First-principles data

[DFT (r2SCAN)] orthorhombic BaSi2 in Pnma: maximum distance from Ba to its first-shell neighbors = 3.887 angstrom
[DFT (r2SCAN)] Ag₂BaF₈Ti in P2/m, +1.5% equibiaxial strain in (100) (remark: doubtful: two programs disagree under PBEsol): maximum distance from Ba to its first-shell neighbors = 2.776 angstrom
[DFT (r2SCAN)] Ba2BiNbO6 in C2/m, -0.8% uniaxial strain along [001]: maximum distance from Ba to its first-shell neighbors = 2.816 angstrom, mean lateral strain ε_lat = 0.288 %
[DFT (r2SCAN)] BaIn₂ in Imma: maximum distance from Ba to its first-shell neighbors = 4.382 angstrom
[DFT (r2SCAN)] Ba2Bi3 in Immm, +1% biaxial strain in the (001) plane: maximum distance from Ba to its first-shell neighbors = 3.720 angstrom, εzz (z normal to the (001) plane) = -0.454 %